First-principles data

When the Au interstitial (Au_i) in hexagonal gallium(III) nitride (charge +2, spin 1/2, about Cs symmetry, nucleus: Ga with 4 N at 1.89 to 1.93 Å, 1.89 Å from the atom with the most spin, mean of 2 alike) is calculated with r2SCAN on HSE06 geometries, the ⁶⁹Ga nuclear quadrupole coupling eQV_zz/h is 20.6 MHz and the Voronoi spin population of the atom is -0.005 electrons.
We ran LAK on r2SCAN geometries on an O atom (bonded to 4 In at 2.10 to 2.21 Å) in amorphous multicomponent oxide with In, Ga and Zn cations in a mole ratio of 10:1:1 (quenched sample no. 5, free of defects) (remark: such values missed their lab check; a learned potential made the glass; the sign means little, as η is near 1) and found that its oxygen-17 quadrupolar coupling C_Q is 2.09 MHz.
We ran r2SCAN molecular dynamics on one impact of a neutral 25 eV Ar atom on initially bare W(110), after adding 14.2 O per nm² (incident along the normal, aimed at a point 0.1 Å from the highest W atom, on a line that passes 1.59 Å from O 1.2 Å above the top and 1.61 Å from O 1.2 Å above the top, slab at 0 K, depths below the host's highest atom, negative above it) (remark: one trajectory, not a mean) and found that its projectile depth at 44.3 fs is -2.12 Å, its projectile depth at 54.9 fs is -2.76 Å, its projectile depth at 65.2 fs is -3.40 Å and its projectile depth at 75.4 fs is -4.04 Å.
When the band of the rock of CH2 bonded to C and Zn (one mode per cell) at the reacting site after the step O-SiMe3* + ZnEt2 → O-ZnEt* + SiMe3Et (earlier: SiMe3(NMe2) binds at O-H and loses NMe2 as HNMe2) on hydroxyl-terminated α-Al2O3(0001) (15.3 μ-OH/nm²) (cell area 1.4 nm²) is calculated with r2SCAN+rVV10 (remark: not checked against measurements; the product may have lower forms), the per-cell infrared absorption intensity for light polarized normal to the surface is 11 km/mol.
We ran DFT-r2SCAN on the C–Y complex (C_O–Y_Hf) in HfO2 (hafnium dioxide) (#29) (charge +1, at a 3-fold site of O, C1 symmetry, local vibrational mode: the only one) and found that its KE(defect C)/KE(mode) is 0.83, its fraction of the mode's kinetic energy on an O atom 1.52 Å from the defect's C (larger fraction of 2 such atoms) is 0.07 and its mode kinetic energy fraction on O at 1.52 Å from the defect C atom (lower value of 2 such neighbors) is 0.06.
When the etch step (*O)2SiF2 + HF(g) + NH3(g) → (*O)SiF3 + *OH + NH3(g) (HF breaking the Si-O back bond, with NH3 as the proton's relay) on α-quartz SiO2(0001) at a coverage of 9.7 F nm⁻² (1.44 nm² surface cell) is calculated with transition-state theory on HSE06-D3(BJ)//r2SCAN+rVV10 with a ωB97M-V cluster correction (remark: r2SCAN+rVV10 missed its lab check on barriers; a barrierless path may exist; a higher saddle may lie on the way; the products lie above the transition state; the saddle covers only a later part of the step), the base-10 logarithm of the rate constant k (s⁻¹) for crossing the activation barrier from the initial state of the reaction path at 25 °C is 9.9, the base-10 logarithm of the rate constant k (s⁻¹) for crossing the activation barrier from the initial state of the reaction path at 250 °C is 11.1 and the base-10 logarithm of the rate constant k (s⁻¹) for crossing the activation barrier from the initial state of the reaction path at 600 °C is 11.8.
When a single chromium adatom at the B-type step edge, with its triangular microfacet, on ruthenium (0001) is calculated with transition-state theory on RPBE with PBEsol's prefactor (remark: the same calculation in r2SCAN+rVV10 missed its lab check on barriers; functionals disagree on its spin), the hopping rate per path along the step edge, at its foot, at 25 °C is 5.9e+08 s⁻¹, the hopping rate per path along the step edge, at its foot, at 100 °C is 2.7e+09 s⁻¹, the hopping rate per path along the step edge, at its foot, at 250 °C is 1.5e+10 s⁻¹ and the hopping rate per path along the step edge, at its foot, at 400 °C is 4e+10 s⁻¹.
We ran DFT-PBEsol on the Bi–N complex (Bi_Ge–N_Ge) in diamond-cubic germanium (at the experimental lattice parameters, charge state 0, C_3v symmetry) and found that its mean bond length d_N–Ge from the defect N to its 3 nearest Ge atoms (64-atom host supercell, 1×1×1 k-mesh) is 1.971 Å.
When the reaction Mo((CH3)3CN)2(N(CH3)2)2* → Mo((CH3)3CN)(N(CH3)2)2* + (CH3)3CN* on Si-terminated Mo5Si3(110) is calculated with harmonic transition-state theory on rev-vdW-DF2 (remark: this method missed its lab check on barriers), the log10(k_1/s⁻¹), forward step, T = 200 °C is 1.4, the log10(k_1/s⁻¹), forward step, T = 300 °C is 3.1, the log10(k_1/s⁻¹), forward step, T = 400 °C is 4.2, the 300 °C reverse rate constant per site at unit coverages, log10(k/s⁻¹) is -10.7 and the log10 of the reactive sticking coefficient at 300 °C is -0.7.
When Al(CH3CH(CH2)CH3)F2 adsorbed on Al/Ru-terminated RuAl(110) is calculated with rev-vdW-DF2, the ΔZPVE on adsorption is -0.04 eV, the net QTAIM charge on the adsorbate is 0.12 e, the adsorption-induced work function change at a coverage of one adsorbate per 1.01 nm² is 0.21 eV and the highest unscaled harmonic adsorbate frequency ω_max is 3009 cm^-1.
When the reaction Sc(Me-amd)Cp2* → Sc(Me-amd)(Cp)* + (Cp)* on Al/Sc-terminated Al3Sc(111) precovered with 6.9 H per nm² (2.03 nm² cell, Me-amd: N,N'-dimethylacetamidinate) is calculated with harmonic transition-state theory on optB88-vdW//rev-vdW-DF2 (remark: the same calculation in rev-vdW-DF2 missed its lab check on clean surfaces' barriers; the search may have missed a lower arrangement of the layer; the barrier may be far too high, as the top wasn't joined to the reactant; any barrier to entering the layer is left out; no saddle, as the path falls straight to the products; may be too fast, as any rise to the separated fragments isn't counted), the common logarithm of the reaction probability per surface collision from the gas phase at 300 °C, layer blocking not included is -4.5.
We ran DFT-r2SCAN on P at a vacancy trap on the Nb sublattice of NbSi2 (niobium disilicide) (#180) (P coordinated by 4 Nb and 9 Si, host Si displaced from the lattice sites) and found that its shortest P-Nb interatomic distance is 2.55 Å, its shortest P-Si interatomic distance is 2.59 Å, its off-center displacement of P from the vacancy at the nearest ideal Si site is 0.12 Å and its d(P–nearest vacant Nb site) is 2.6 Å.
We ran DFT (LDA) on t-HfO2:Ba (P42/nmc) with 6.25% Ba on the cation sublattice and 3.12% charge-compensating V_O on the O sublattice (in-plane lattice fixed to the polar phase's (111) plane at +2% biaxial strain, most stable orientation of this phase, one Hf30Ba2O62 special quasirandom structure) (remark: the same calculation in r2SCAN+rVV10 missed its lab check; the tetragonal cell is distorted, and is tetragonal only on average) and found that its average clamped static dielectric constant is 27.1, its clamped static out-of-plane κ for a fourfold axis about 55° to the film normal is 23.8, its smallest principal static relative permittivity, strain-clamped is 21.7, its intermediate principal low-frequency dielectric constant at constant strain, ionic plus electronic is 28.4 and its largest principal static ε_r at constant strain is 31.2.
We ran DFT-r2SCAN on an O atom (neighbours Zn at 1.89 Å (which has 4 O), Zn at 1.94 Å (3 O), In at 2.05 Å (4 O); 2.42 Å from the defect) at an O vacancy holding one H (charge +1; as H on metal; the missing O was bonded to 2 In and 2 Zn; nearest metals Zn at 1.9 Å, Zn at 1.9 Å, In at 2.1 Å, In at 2.5 Å and Zn at 3.7 Å) in amorphous In-Ga-Zn oxide (In:Ga:Zn = 3:1:1) (remark: not checked against measurements; a learned potential made the glass; without the cell's charged background, about 0.2 eV higher per unit of positive charge; with the core hole its sign may differ) and found that its initial-state chemical shift of the O 1s binding energy from its mean in the defect-free film is -0.26 eV and its change in the atom's initial-state O 1s binding energy on introducing the defect is 0.40 eV.
When a free-standing Hf0.5Zr0.5O2 slab (parent phase: monoclinic P21/c, orientation: (111), cation layers: 5) (Hf and Zr ordered in alternating planes, 4 × (O → 2 F) per face per 49 Å² surface cell) is calculated with r2SCAN+rVV10 (remark: not checked against measurements), the cation Bader charge averaged over cation layer 1 on both sides (layer 1 = outermost) is 2.75 e, the cation Bader charge averaged over cation layer 2 on both sides (layer 1 = outermost) is 2.66 e and the cation Bader charge averaged over cation layer 3 on both sides (layer 1 = outermost) is 2.66 e.
We ran DFT-r2SCAN on an O atom (bonded to 2 In and 1 Ga; 2.41 Å from the defect) at an O vacancy with one H 2.7 Å away (charge -1; as H on metal; the missing O was bonded to 1 In and 2 Ga; the metals nearest to the vacant site are Ga at 0.8 Å, In at 2.3 Å, Ga at 2.8 Å, Ga at 3.2 Å and Ga at 3.5 Å) in In-Ga-O in the amorphous phase (In:Ga at. ratio 1:2) (remark: not checked against measurements; a learned potential made the glass; metals trap two of the electrons, and in HSE06 such forms are almost never as stable as charge +1; without the cell's charged background, about 0.2 eV higher per unit of positive charge; with the core hole its sign may differ) and found that its initial-state chemical shift of the O 1s binding energy from its mean in the defect-free film is -0.78 eV and its change in the atom's initial-state O 1s binding energy on introducing the defect is -0.30 eV.
We ran DFT-r2SCAN on In_Si at the Si core of the basal-plane 90° Shockley partial dislocation in SiC (carborundum) (#186) (4H polytype, Burgers vector 1/3⟨1-100⟩, line along ⟨11-20⟩, glide plane (0001), core structure: glide set, with the double-period reconstruction, one defect per 12.3 Å of line) (remark: this method missed its lab check in Si) and found that its defect–dislocation binding energy at E_F = E_V + 0.48 eV, positive for attraction is 1.68 eV and its defect–dislocation binding energy at E_F = E_V + 2.4 eV, positive for attraction is 1.22 eV.
We ran r2SCAN+rVV10 on rock salt Al0.75Sc0.25N with As on 8.33% of the anion sites (zero stress, one Al36Sc12N44As4 special quasirandom structure (SQS)) and found that its effective coordination number of aluminum is 4.8, its average length of bonds to Al is 2.017 Å, its effective coordination number of scandium is 5.3, its average length of bonds to Sc is 2.200 Å, its effective coordination number of nitrogen is 5.0 and its average length of bonds to N is 2.047 Å.
When randomly placed Cl atoms on Ni sites in Ni2Al3 (P-3m1) (6.0 per 100 lattice sites, or 15% of the Ni sites) is calculated with DFT-PBEsol (remark: the lattice partly rebuilt itself on relaxing), the RMS atomic displacement from lattice sites is 0.38 Å and the largest principal strain against the perfect crystal at equal volume, in any cell, uncertain by up to 2 points is 2.6 %.
We ran DFT-HSE06 on Mg on Al's site next to Mg on Al's site in wurtzite AlN (P63mc) (in its lowest form at each charge) (remark: not checked against measurements) and found that its minimum eigenvalue of the elastic dipole tensor P(q = +1), electron chemical potential at the VBM (positive for a defect that expands the host) is 10.3 eV, its middle eigenvalue of the elastic dipole tensor, charge state +1, E_F at the valence band maximum (positive for lattice expansion) is 14.7 eV and its elastic dipole tensor, max. principal value (q = +1, E_F at VBM, > 0 for expansion) is 19.0 eV.
When surface decomposition of HCN* to CH* + N* on the Al termination of NiAl(100) is calculated with RPBE//rev-vdW-DF2 (remark: not checked against measurements), the Δ_rE for separately adsorbed species is -0.83 eV.
We ran RPBE on a single Rh adatom on Ag(111) (remark: the same calculation in r2SCAN+rVV10 missed its lab check on metal adatoms) and found that its ΔE_ads from the free atom (negative = exothermic) is -2.252 eV.
We ran PBE0-D3(BJ)/SMD//B3LYP-D4 on the aqueous cleavage of the Si-N bond of Si(NHSiH3)2(OH)-NHSiH3 (a cluster model of silicon nitride) by water (helped by acetic acid) (3 further explicit waters, etchant at 1 mol/L, an alternative to the lowest path found, associative path) (remark: this method missed its lab check; ωB97M-V's Si-N barriers are far below those from measured etch rates) and found that its largest free energy barrier at 25 °C measured from the reactants or any preceding minimum is 64.9 kJ/mol.
When the reaction [Ga(NH2OH)2(H2O)4]³⁺ + NH2OH ⇌ [Ga(NH2OH)3(H2O)3]³⁺ + H2O in aqueous solution (ligand, in any protonation state: hydroxylamine) is calculated with ωB97M-V/SMD//B3LYP-D4 with 12 explicit outer waters (remark: this method missed its lab check; the method's mean absolute error on like measurements is 2.5 log units), the log10 of the complex formation constant at 25 °C is 0.5 and the Δ_rG° at 25 °C is -2.7 kJ/mol.
When vacancy-mediated migration of Cr in TiSi (titanium monosilicide) (#62) (on the Ti site, paired with a V_Ti, axes b < c < a) is calculated with RPBE on r2SCAN geometries, the magnetic moment of Cr in the lowest-energy state is 1.79 μ_B.
We ran LAK on r2SCAN geometries on a Ga atom (bonded to 4 O; 3.30 Å from the defect) at interstitial H (charge -1; as H on metal; nearest metals Ga at 1.6 Å, Ga at 2.3 Å, Ga at 2.4 Å, Ga at 2.9 Å and In at 3.2 Å) in In-Ga-O in the amorphous phase (In:Ga at. ratio 1:5) (remark: such values missed their lab check; a learned potential made the glass; usually not the lowest form at this charge) and found that its nuclear quadrupole coupling constant C_Q of ⁷¹Ga is 15.5 MHz.
When gaseous AlCl2(NEt2) (name: dichloro(diethylamido)aluminium) is calculated with CCSD(T)//ωB97X-D3(BJ) (remark: not checked against measurements), the adiabatic ionisation potential (AIP) is 8.23 eV, the EA_ad is 0.69 eV and the first VDE of the corresponding monoanion is 1.80 eV.
When Zn2SnO4 (P4122) doped to 3.1×10²¹ cm⁻³ with W on the Zn sublattice (12.5% of sites) (charge-neutral periodic doping, site bonded to 6 oxygen atoms, cell fixed to the undoped r2SCAN lattice, dopant site symmetry 2, no spin-orbit interaction) is calculated with HSE06 on r2SCAN geometries (remark: not checked against measurements; one dopant per cell can't show mixed charge states), the ratio of free-electron concentration to dopant concentration is 1.
When the reaction of SiH2(CH3)2 with H2 to form SiH3CH3 and CH4 in the gas phase is calculated with ωB97X-D3(BJ), the length of the new silicon–hydrogen bond in the first reaction product is 1.49 Å, the MBO of the newly formed Si–H bond in product 1 is 0.95, the Hirshfeld stockholder charge on the first product's silicon atom is 0.31 e, the r(H–C) for the bond formed in the second product is 1.10 Å and the Mayer bond order (MBO) of the newly formed H–C bond in the second product is 1.00.
We ran optB88-vdW//rev-vdW-DF2 on the decomposition of surface Rh(acac)(CO)2 to Rh(acac)(CO)* and adsorbed CO on Rh(100) (acac: acetylacetonate) (remark: this method puts whole depositions too far uphill) and found that its Δ_rE for separately adsorbed species is -0.08 eV.
When the reaction CH2CCH2* → CH2CCH* + H* on Mo/Si-terminated tetragonal MoSi2(110) is calculated with harmonic transition-state theory on optB88-vdW//rev-vdW-DF2 (remark: the same calculation in rev-vdW-DF2 missed its lab check on barriers), the log10(k_1/s⁻¹), forward step, T = 200 °C is 7.9, the log10(k_1/s⁻¹), forward step, T = 300 °C is 8.9, the log10(k_1/s⁻¹), forward step, T = 400 °C is 9.6, the 300 °C reverse rate constant per site at unit coverages, log10(k/s⁻¹) is 8.8 and the log10 of the reactive sticking coefficient at 300 °C is 0.0.
When the Ge–Si complex (Ge_Y–Si_Y) in C-type yttrium(III) oxide (charge +1, spin 1/2, on the Y site with 6 O at a mean 2.28 Å and the Y site with 6 O at a mean 2.28 Å, about C1 symmetry, nucleus: Ge with 3 O at 1.82 to 1.89 Å, part of the defect and with the most spin) is calculated with PBEsol on HSE06 geometries (remark: this charge is never the stable one), the Voronoi spin population of the atom is 0.439 electrons.